Computed values

r2SCAN gives tetragonal Gd₂CoAl₄Ge₂ in I4/mmm an electronic DOS in a window of about ±0.2 eV centered on the Fermi energy of 0.271 states/eV per atom, an electron spin polarization in an energy window around E_F of -14.18 % and a largest local spin magnetic moment μ_spin of 6.851 μB.
PBEsol predicts that hexagonal ScTaZr₆ in P6̄m2 has an electronic DOS in a window of about ±0.2 eV centered on the Fermi energy of 1.049 states/eV per atom.
WC predicts that tetragonal ordered GaTe₀.₅S₀.₅ in P4/mmm has an electronic DOS in a window of about ±0.2 eV centered on the Fermi energy of 0.345 states/eV per atom and an average electron speed at the Fermi level of 9.048 10⁵ m/s.
LDA (VWN) predicts that simple cubic Bi in Pm-3m has an electronic DOS in a window of about ±0.2 eV centered on the Fermi energy of 0.552 states/eV per atom and an average electron speed at the Fermi level of 16.87 10⁵ m/s.
r2SCAN predicts that hexagonal Pd₂Sn₃ in P6₃/mmc (-1.5% biaxial strain in the (10-10) plane) has an electronic DOS in a window of about ±0.2 eV centered on the Fermi energy of 0.302 states/eV per atom, an energy relative to the unstrained structure of 4.211 meV/atom and an average of the two in-plane principal stresses (tension taken as positive) of -1.983 GPa.
rev-vdW-DF2 predicts that Ca4Se3 in R-3m has an electronic DOS in a window of about ±0.2 eV centered on the Fermi energy of 0.190 states/eV per atom.
N12 gives BaRhSO6 in P312 (+1.5% shear strain between [0001] and [11-20]) an electronic DOS in a window of about ±0.2 eV centered on the Fermi energy of 0.420 states/eV per atom, an electron spin polarization in an energy window around E_F of -66.66 % and a largest local spin magnetic moment μ_spin of 0.485 μB.
PBEsol gives tetragonal NiCo₂Ga₃ in P4/mmm an electronic DOS in a window of about ±0.2 eV centered on the Fermi energy of 0.528 states/eV per atom.
r2SCAN+rVV10 gives tetragonal Mg₂Pd₅P₂ in P4/mmm an electronic DOS in a window of about ±0.2 eV centered on the Fermi energy of 0.204 states/eV per atom.
LDA predicts that tetragonal IrPt in I4₁/amd (on the lattice of IrCo) has an electronic DOS in a window of about ±0.2 eV centered on the Fermi energy of 0.828 states/eV per atom and an average electron speed at the Fermi level of 5.960 10⁵ m/s.
rMS-RPBEl predicts that tetragonal LiFePb₂O₆ in I4/m has an electronic DOS in a window of about ±0.2 eV centered on the Fermi energy of 0.312 states/eV per atom, an electron spin polarization in an energy window around E_F of -7.11 % and a largest local spin magnetic moment μ_spin of 1.917 μB.
HSE06 gives tetragonal RuAl₅ in P4/mmm (remark: doubtful) an electronic DOS in a window of about ±0.2 eV centered on the Fermi energy of 0.219 states/eV per atom.